Computed values

tantalum cluster (n = 6) on a bare TaN(100) substrate in the distorted cubic phase, unreacted adsorbed state / RPBE (remark: the same calculation in r2SCAN+rVV10 missed its lab check; rests on an intact structure that is metastable against reacting with the surface; a soft, vacancy-free slab, unlike the real crystal) / energy of the heaped or upright form less the flat-lying form: 0.86 eV
Al_4 cluster on the bare TiN(111) surface with Ti as the outermost layer, unreacted adsorbed state / DFT-PBEsol (remark: the same calculation in r2SCAN+rVV10 missed its lab check; a larger cell may hold a lower, longer shape; the program warned about an electronic state; the slab's magnetism may be an artefact) / energy of the heaped or upright form less the flat-lying form: 1.55 eV
Ru(0001)-supported Mn6 cluster, unreacted adsorbed state / DFT-PBEsol (remark: the same calculation in r2SCAN+rVV10 missed its lab check; a larger cell may hold a lower, longer shape) / energy of the heaped or upright form less the flat-lying form: 1.32 eV
Rh(111)-supported W4 cluster, unreacted adsorbed state / r2SCAN+rVV10 (remark: this method missed its lab check; the slab's magnetism may be an artefact) / energy of the heaped or upright form less the flat-lying form: 1.00 eV
Mo_4 cluster on the clean GaN(10-10) surface, unreacted adsorbed state / r2SCAN+rVV10 (remark: this method missed its lab check; rests on an intact structure that is metastable against reacting with the surface) / energy of the heaped or upright form less the flat-lying form: 0.73 eV
Ag(111)-supported Cu3 cluster, unreacted adsorbed state / RPBE (remark: the same calculation in r2SCAN+rVV10 missed its lab check) / energy of the heaped or upright form less the flat-lying form: 0.45 eV
Mo_4 on clean β-Si3N4(0001), unreacted adsorbed state / r2SCAN+rVV10 (remark: this method missed its lab check; an atom lies within the surface; the surface is metastable, as it has a lower form; the flat form isn't level) / energy of the heaped or upright form less the flat-lying form: -0.23 eV
Cu(111)-supported Au4 cluster, unreacted adsorbed state / DFT-PBEsol (remark: the same calculation in r2SCAN+rVV10 missed its lab check; a larger cell may hold a lower, longer shape) / energy of the heaped or upright form less the flat-lying form: 0.72 eV
Ni_2/ML-MoS2 (ML = monolayer), unreacted adsorbed state / HSE06+D3(BJ)//r2SCAN+rVV10 (remark: the same calculation in r2SCAN+rVV10 missed its lab check; the program warned about an electronic state) / energy of the heaped or upright form less the flat-lying form: 1.16 eV
a 5-atom Rh cluster on α-cristobalite SiO2(101) with 4.9 Cl per nm², unreacted with the surface / r2SCAN+rVV10 (remark: this method missed its lab check; may include a change of the surface itself; rests on an intact structure that is metastable against reacting with the surface; the flat form isn't level) / energy of the heaped or upright form less the flat-lying form: -1.86 eV
Mo(110)-supported Au2 cluster, unreacted adsorbed state / RPBE (remark: the same calculation in r2SCAN+rVV10 missed its lab check; the heaped form may be barely stable, or a saddle) / energy of the heaped or upright form less the flat-lying form: 1.57 eV
Al_5 on α-Al2O3(0001) with 15.3 μ-OH per nm² (hydroxylated surface), unreacted adsorbed state / r2SCAN+rVV10 (remark: this method missed its lab check; may include a change of the surface itself; rests on an intact structure that is metastable against reacting with the surface) / energy of the heaped or upright form less the flat-lying form: -1.29 eV
Re_5/ML-WSe2 (ML = monolayer), unreacted adsorbed state / r2SCAN+rVV10 (remark: this method missed its lab check) / energy of the heaped or upright form less the flat-lying form: -2.02 eV
a 3-atom Ag cluster on Si(111), with one H on each top Si atom, unreacted with the surface / rev-vdW-DF2 (remark: the same calculation in r2SCAN+rVV10 missed its lab check; the flat form isn't level) / energy of the heaped or upright form less the flat-lying form: -0.24 eV
Cu_5 cluster on the clean AlN(10-10) surface, unreacted adsorbed state / rev-vdW-DF2 (remark: the same calculation in r2SCAN+rVV10 missed its lab check) / energy of the heaped or upright form less the flat-lying form: 0.25 eV
a 2-atom Re cluster on graphene, unreacted with the surface / rev-vdW-DF2 (remark: the same calculation in r2SCAN+rVV10 missed its lab check) / energy of the heaped or upright form less the flat-lying form: -0.52 eV
Mo_6 on monolayer h-BN, unreacted adsorbed state / r2SCAN+rVV10 (remark: this method missed its lab check) / energy of the heaped or upright form less the flat-lying form: -2.60 eV
W(110)-supported Ti6 cluster, unreacted adsorbed state / r2SCAN+rVV10 (remark: this method missed its lab check) / energy of the heaped or upright form less the flat-lying form: 2.23 eV
Au_6 on clean Ge(100)-p(2×2) with buckled dimers, unreacted adsorbed state / HSE06+D3(BJ)//r2SCAN+rVV10 (remark: the same calculation in r2SCAN+rVV10 missed its lab check; rests on an intact structure that is metastable against reacting with the surface) / energy of the heaped or upright form less the flat-lying form: 0.68 eV
a 5-atom Ta cluster on bare TaC(100), unreacted with the surface / RPBE (remark: the same calculation in r2SCAN+rVV10 missed its lab check) / energy of the heaped or upright form less the flat-lying form: -0.12 eV
W_4/ZnO(10-10) (wurtzite, bare surface), unreacted adsorbed state / rev-vdW-DF2 (remark: the same calculation in r2SCAN+rVV10 missed its lab check; rests on an intact structure that is metastable against reacting with the surface) / energy of the heaped or upright form less the flat-lying form: -0.26 eV
Pt_3 cluster on the clean MgO(100) surface, unreacted adsorbed state / rev-vdW-DF2 (remark: the same calculation in r2SCAN+rVV10 missed its lab check) / energy of the heaped or upright form less the flat-lying form: -0.89 eV
Pt(111)-supported Ir6 cluster, unreacted adsorbed state / r2SCAN+rVV10 (remark: this method missed its lab check) / energy of the heaped or upright form less the flat-lying form: 0.59 eV